Q: What does r2SCAN give for Mn2RuSi (F-43m)?
A: The real part ε_1 of the complex permittivity for 633 nm light is 7.3 and the imaginary permittivity ε″ at 633 nm is 22.

Q: What does r2SCAN give for TiPd6Au (P4/mmm, tetragonal)?
A: The Im ε_inter at ħω = 3 eV is 15 and the Im ε_inter at ħω = 5 eV is 5.4.

Task: estimate the r2SCAN result for Ca2Ir4GaGe3 (P-4m2, tetragonal).
Answer: Im ε_inter at ħω = 0.5 eV 63, Im ε_inter at ħω = 0.75 eV 50, Im ε_inter at ħω = 1 eV 33, Im ε_inter at ħω = 1.25 eV 28, Im ε_inter at ħω = 1.5 eV 23 and Im ε_inter at ħω = 2 eV 17

Task: estimate the HSE06 result for GeH3SCl3 (Cm, monoclinic).
Answer: calculated direct band gap 2.75 eV and calculated band gap with SOC 2.66 eV

Task: estimate the r2SCAN+U result for AlVO3 (Pnma).
Answer: electron DOS mass m_de 2.4 m0, CB effective density of states at 300 K 9.6e+19 per cm³, energy of the next same-spin conduction band above the lowest conduction band 0.00 eV, energy offset to the CBM of the other spin channel 1.18 eV, effective mass of a hole (m*_h) 5.2 m0 and m_dh* 5.1 m0

Q: What does r2SCAN give for LuPdCuCd (F-43m, cubic)?
A: The wavelength of the reflectance dip is 430 nm and the dip reflectance is 27 %.

Q: What does r2SCAN give for La6Ir3P (P2_1/m, monoclinic)?
A: The Fermi-level DOS projected onto La 5d orbitals (per eV per La atom) is 0.59, the Fermi-level DOS projected onto La 4f orbitals (per eV per La atom) is 0.057, the Fermi-level DOS projected onto Ir 5d orbitals (per eV per Ir atom) is 0.10 and the Fermi-level DOS projected onto P 3p orbitals (per eV per P atom) is 0.15.

Task: estimate the r2SCAN result for MnPd4Al (Cmmm, orthorhombic).
Answer: Fermi-level DOS projected onto Mn 3d orbitals (per eV per Mn atom) 0.15, Fermi-level DOS projected onto Pd 4d orbitals (per eV per Pd atom) 0.18 and Fermi-level DOS projected onto Al 3p orbitals (per eV per Al atom) 0.29

Task: estimate the r2SCAN+U+rVV10 result for Ca3MnCl8 (R-3m, rhombohedral).
Answer: Ca-site V_zz 1.71 ×10²¹ V/m², electric field gradient asymmetry η at the calcium nucleus 0.04, magnitude of e²qQ/h at the Ca site 1.68 MHz, position of the highest-frequency peak in the calcium NQR spectrum 0.361 MHz, Mn-site V_zz 1.20 ×10²¹ V/m² and electric field gradient asymmetry η at the manganese nucleus 0.00

Q: What does r2SCAN give for Fe3Al2B2 (P2/m, monoclinic) (remark: metallic, and in good metals electrons carry most of the heat)?
A: The B/G is 1.38, the longitudinal sound velocity is 7.70 km s⁻¹, the shear wave velocity is 4.68 km s⁻¹, the mean sound velocity v_m is 5.17 km s⁻¹, the characteristic Debye temperature Θ is 717 K and the theoretical minimum κ_L is 2.1 W/(m K).

Q: What does r2SCAN+rVV10 give for Rb3InSb2 (Ibam, orthorhombic)?
A: The E_f is -0.56 eV/atom.

Q: What does r2SCAN+rVV10 give for Sn(IO3)4 (stannic iodate) (P-1, triclinic)?
A: The bulk modulus B is 42 GPa.

Task: estimate the r2SCAN result for Sc6Ag5Bi (Immm, orthorhombic).
Answer: 6p orbital population per Bi atom (occupied states) 4.0 and bismuth 6p band centre (filled states only, Fermi level at zero) -3.54 eV

Task: estimate the r2SCAN result for the Mössbauer signal from 99Ru nuclei in Mo2Ru5GaB2 (P4/mbm, tetragonal).
Answer: mean IS (vs. metallic Ru) -0.21 mm/s

Task: estimate the r2SCAN result for Ce2SbO2 (I4/mmm).
Answer: reflectivity at 450 nm 26 %, reflectivity at 550 nm 31 %, reflectivity at 633 nm 32 % and reflectivity at 650 nm 31 %

Q: What does HSE06 give for MgAl2Si6O16 (P1)?
A: The calculated direct band gap is 6.37 eV and the calculated band gap with SOC is 6.37 eV.